* wurtzite AlN (space group P63mc), C on N's site next to Zr on Al's site, charge +1, spin 1/2, about C3v symmetry, nucleus: Al with 4 N at 1.88 to 1.96 Å, 7.04 Å from the atom with the most spin: DFT-HSE06 (remark: the isotropic part lacks core polarization) smallest-magnitude principal value of the ²⁷Al hyperfine tensor 0.35 MHz, intermediate-magnitude principal value of the ²⁷Al hyperfine tensor 0.35 MHz, principal ²⁷Al hyperfine coupling of largest magnitude 1.53 MHz
* theta-Al2O3 (space group C2/m), vacancy of Al next to a vacancy of O, charge -2, spin 1/2, on the Al site with 4 O at a mean 1.77 Å and the O site with 3 Al at a mean 1.83 Å, about Cs symmetry, nucleus: Al with 6 O at 1.81 to 2.08 Å, part of the defect, 7.56 Å from the atom with the most spin: DFT-HSE06 (remark: the isotropic part lacks core polarization) smallest-magnitude principal value of the ²⁷Al hyperfine tensor 0.30 MHz, intermediate-magnitude principal value of the ²⁷Al hyperfine tensor 0.32 MHz, principal ²⁷Al hyperfine coupling of largest magnitude 0.47 MHz